Simulation summary

HSE run on silicon-I, sulfur-selenium pair (S_Si–Se_Si), μ_tot(q = +1) = 1 μB, μ_tot(q = 0) = 0 μB (remark: depends on the cell's size; such values missed their lab check) finished: emission FWHM at 0 K for electron capture in charge state +1 = 0.04 eV, emission FWHM at 0 K for hole capture in charge state 0 = 0.04 eV
r²SCAN run on rutile TiO2 (P42/mnm), Ir on Ti's site, net spin 3 μB at charge +2 and 2 μB at charge +1 (remark: depends on the cell's size; such values missed their lab check) finished: emission FWHM at 0 K for electron capture in charge state +2 = 0.52 eV
HSE run on cubic diamond (carbon), tin-vacancy complex (Sn_C–V_C), μ_tot(q = +1) = 1 μB, μ_tot(q = 0) = 2 μB (remark: such values missed their lab check) finished: emission FWHM at 0 K for electron capture in charge state +1 = 0.18 eV, emission FWHM at 0 K for hole capture in charge state 0 = 0.17 eV
DD-r2SCAN run on monoclinic zirconia (P2_1/c), carbon substitutional on oxygen, on O bonded to 3 Zr at 2.09 Å on average, magnetization 0 μB per cell at charge +4 and 1 μB per cell at charge +3 (remark: it has rearranged away from the named sites; the host also self-traps holes; such values missed their lab check) finished: emission FWHM at 0 K for hole capture in charge state +3 = 0.60 eV
DD-r2SCAN run on monoclinic HfO2 (P21/c), vacancy of Hf next to a vacancy of O, on the O site with 3 Hf neighbours at a mean 2.08 Å, net spin 0 μB at charge -2 and 1 μB at charge -3, in a metastable form at charge -3 (remark: the host also self-traps holes; such values missed their lab check) finished: emission FWHM at 0 K for hole capture in charge state -3 = 0.55 eV
HSE run on cubic yttrium oxide (Ia-3), germanium substitutional on yttrium, on Y bonded to 6 O at 2.28 Å on average, magnetization 0 μB per cell at charge +1 and 1 μB per cell at charge 0 (remark: one charge is never the lowest (negative U); one vibration describes it poorly; the host also self-traps holes; such values missed their lab check) finished: emission FWHM at 0 K for hole capture in charge state 0 = 0.46 eV
HISS run on 4H-SiC (P63mc), P on C's site next to a vacancy of C, on the quasi-cubic site of C and the quasi-cubic site of C, net spin 0 μB at charge +3 and 1 μB at charge +2 (remark: the pair isn't bound at some charges; such values missed their lab check) finished: emission FWHM at 0 K for electron capture in charge state +3 = 0.38 eV, emission FWHM at 0 K for hole capture in charge state +2 = 0.43 eV
r²SCAN run on α-Al2O3 (R-3c), Ge on Al's site, net spin 1 μB at charge 0 and 0 μB at charge -1 (remark: one charge is never the lowest (negative U); such values missed their lab check) finished: emission FWHM at 0 K for hole capture in charge state -1 = 0.72 eV
DD-r2SCAN run on β-gallium oxide (C2/m), calcium-vacancy pair (Ca_Ga–V_O), Ga site with 4 O neighbours at a mean 1.84 Å and O site with 3 Ga neighbours at a mean 1.91 Å, magnetic moment 1 μ_B at q = +2 and 0 μ_B at q = +1, metastable configuration at q = +1 (remark: such values missed their lab check) finished: emission FWHM at 0 K for electron capture in charge state +2 = 0.60 eV
HISS run on MgO (Fm-3m), Rh on Mg's site, net spin 1 μB at charge +2 and 0 μB at charge +1 (remark: such values missed their lab check) finished: emission FWHM at 0 K for electron capture in charge state +2 = 0.72 eV